Na₃WO₃F₃ (space group R3, #146) by DFT-HSE06 → calculated E_gap 5.7 eV
NaSe (space group P6₃/mmc, #194) by HISS → calculated E_gap 1.9 eV
CaRh2GaSi (space group P4/nmm) by DFT-HSE06 → calculated E_gap 0.0 eV
Pd₈Zn₂Sb (space group C2/m, #12) by vdW-DF-cx → calculated E_gap 0.0 eV
VRu₂Zn (space group Fm3̄m, #225), (1 1 0) slab, 6.3 Å thick film by DFT-HSE06 → calculated E_gap 0.0 eV
BaSrGe₂N₄ (space group I4̄, #82) by DFT-HSE06 → calculated E_gap 3.9 eV
Fr5Br2I3 (space group C2/m), (110) surface, 15.2 Å film by HSE12 → calculated E_gap 4.5 eV
BaPt₂Al₂ (space group P4/nmm, #129), (1 0 0) slab, 11.1 Å thick film by DFT-PBEsol → calculated E_gap 0.0 eV
HfZrTa₂Si₂, (100)-oriented slab, slab thickness of about 8 Å by HISS → calculated E_gap 0.0 eV
Sc₂AlNbO₇ (space group Cm, #8) by HSEsol → calculated E_gap 5.9 eV
HfTiTaPd (space group P4mm), (110) surface, 4.6 Å film by HISS → calculated E_gap 0.0 eV
SrBiBS₄ (space group C2/m, #12) by DFT-r2SCAN → calculated E_gap 2.1 eV
CoPdSn₂ (space group P3̄m1, #164), (101̄0) slab, 10.2 Å thick film by BLYP → calculated E_gap 0.0 eV
GdCr2Si2 (space group I4/mmm) by DFT-HSE06 → calculated E_gap 0.0 eV
Pd6AlSn2 (space group P-62m) by DFT-r2SCAN → calculated E_gap 0.0 eV
ZrO₂, (110)-oriented slab, t ≈ 7 Å, outermost O atoms replaced with Se by DFT-r2SCAN (remark: doubtful: the gap is so narrow that the bands may be crossed or inverted) → calculated E_gap 0.1 eV
CaLa₂Zn (space group P4mm, #99), (1 1 0) slab, 12.9 Å thick film by DFT-HSE06 → calculated E_gap 0.0 eV
LiTaRuSi (space group F-43m), (110) surface, 6.4 Å film by DFT-HSE06 → calculated E_gap 0.0 eV
Zn₃Al (space group P4/mmm, #123), (1 1 0) slab, 7.8 Å thick film by r²SCAN+D3(BJ) → calculated E_gap 0.0 eV
CaCo2Sn2 (space group I4/mmm) by PBEsol+SOC → calculated E_gap 0.0 eV
CaMgAgGaSe₄ (space group I4̄, #82) by DFT (LDA) → calculated E_gap 1.3 eV
ScHf₂N₃ (space group P3̄m1, #164) by DFT-HSE06 → calculated E_gap 0.0 eV
Zr₂Ti₂MoC₄ (space group Cm, #8) by DFT-r2SCAN → calculated E_gap 0.0 eV
KRbCdSiS₄ (space group I222, #23) by DFT-PBEsol → calculated E_gap 3.0 eV
AgCuF₃ (space group Pnma, #62), (0 0 1) slab, 8.3 Å thick film by DFT-r2SCAN → calculated E_gap 0.5 eV
Pt4Pd5Ge4 (space group I4/m), (101) surface, 11.1 Å film by HISS → calculated E_gap 0.0 eV
Ca2Mg2Cu (space group R-3m), (11-20) surface, 7.8 Å film by DFT-HSE06 → calculated E_gap 0.0 eV
Al2Ga4Te3S3 (space group Cm) by HSE12s → calculated E_gap 2.4 eV
InAu₂Sb (space group P4/mmm, #123), (1 1 0) slab, 11.2 Å thick film by HISS → calculated E_gap 0.0 eV
K₂CdGeO₄ (space group I4̄, #82), (1 0 0) slab, 14.7 Å thick film by r²SCAN+D3(BJ)-ATM → calculated E_gap 2.6 eV
Cd₃Hg₂SeTe₄ (space group R3m, #160), (112̄0) slab, 9.1 Å thick film by N12-SX → calculated E_gap 1.7 eV
ScPdAg (space group I4mm, #107), (1 0 0) slab, 8.5 Å thick film by DFT-PBEsol → calculated E_gap 0.0 eV